| compound | symmetry | case | method | result |
|---|---|---|---|---|
| monoclinic CoRuSi2 | P2_1, monoclinic | - | PBE | density of states within about 0.2 eV of the Fermi level 0.323 states/eV per atom; spin polarisation near the Fermi level -19.11 %; largest spin moment on one atom 0.805 μB |
| A15 GeV3 | Pm-3n, cubic | +3% uniaxial strain along [111] | PBEsol | density of states within about 0.2 eV of the Fermi level 1.422 states/eV per atom; energy relative to the unstrained cell 4.928 meV/atom; uniaxial stress, positive in tension 4.529 GPa |
| Mo4TiN5 | R-3m | - | PBEsol | density of states within about 0.2 eV of the Fermi level 0.602 states/eV per atom |
| rhombohedral AuNbP2 | R-3m, rhombohedral | - | PBEsol | density of states within about 0.2 eV of the Fermi level 0.416 states/eV per atom; mean Fermi velocity 3.682 10⁵ m/s |